Calculated properties

formula; space group; case; theory; result
Tl3MnO3; P-1; -; r2SCAN+U; "density ρ 8.07 g/cm3; energy above the convex hull of competing phases 49 meV/atom"
hexagonal LuGaO3; P63/mmc; (10-11) face; r²SCAN; surface energy per unit area 1.4 J m⁻²